First-principles data

When thermal Ru ALD on Ru(10-15) using (ethylbenzene)(1,3-butadiene)Ru(0) and N2H4 (doses: 10 Pa for 2 s then 100 Pa for 10 s, with 5 s purges, PhEt: ethylbenzene) is calculated with a mean-field microkinetic model on rev-vdW-DF2 (worse than guessing on published processes) (remark: this model missed its lab check; every site acts as a step edge in the model; the precursor already loosens a ligand as it lands; the model has no sink for the precursor's carbon, so any that stays limits growth; no growth of Ru, with solid C favoured; that may be false, as this functional puts deposition too far uphill; not yet steady), the net Ru loading per cycle at T = 100 °C is 0.0061 atoms/nm².
We ran a mean-field microkinetic model on optB88-vdW//rev-vdW-DF2 (worse than guessing on published processes) on thermal ALD of RuSi on Ru/Si-terminated CsCl-type RuSi(110) from Ru(Me-amd)2(CO)2, then SiH2Cl2 (doses: 10 Pa for 2 s then 100 Pa for 10 s, with 5 s purges, Me-amd: N,N'-dimethylacetamidinate) (remark: this model missed its lab check; growth from the precursor alone may be false; the model has no sink for the precursor's carbon, so any that stays limits growth; some by-products' volatility is assumed; saturation is unsure, as dense layers rebuild the surface; no growth of RuSi, with solid Si3N4 favoured; that may be false, as this functional puts deposition too far uphill; not yet steady) and found that its net Ru loading per cycle at T = 100 °C is 0.00 atoms/nm², its net Si loading per cycle at T = 100 °C is 0.00 atoms/nm², its net Ru loading per cycle at T = 200 °C is 0.00 atoms/nm² and its net Si loading per cycle at T = 200 °C is 0.00 atoms/nm².